Simulation summary

* Rh(BF4)F2 (P-1): r2SCAN+rVV10 formation enthalpy -2.40 eV per atom
* La5Mn3N8 (P4/mmm): DFT (r2SCAN) volume 15.4 A^3/atom
* tetragonal AlPO4 (100) (I41, No. 80): DFT (r2SCAN) E_surf 0.16 J/m²
* orthorhombic Ti2NbMo (Immm, No. 71): DFT (r2SCAN) shear modulus μ 57 GPa, Young modulus 153 GPa
* rhombohedral LaHf3As4 (R-3m, No. 166): r2SCAN+rVV10 magnetization M 0.00 Bohr magnetons per atom
* orthorhombic Hf3O5(O2) (Immm, No. 71): r2SCAN+rVV10 calculated density 9.90 g/cm³, energy above the convex hull of competing phases 337 meV atom⁻¹, atomisation energy per atom 7.15 eV per atom
* rhombohedral LuY5Cu6Ge6 (R3, No. 146), without spin polarization: r2SCAN+rVV10 calculated density 7.15 g/cm³, atomisation energy per atom 4.96 eV per atom, DOS(EF) 0.172 per eV per atom
* hexagonal Tl2MoO6 (P63/mcm, No. 193): DFT (r2SCAN) magnetization M 0.00 Bohr magnetons per atom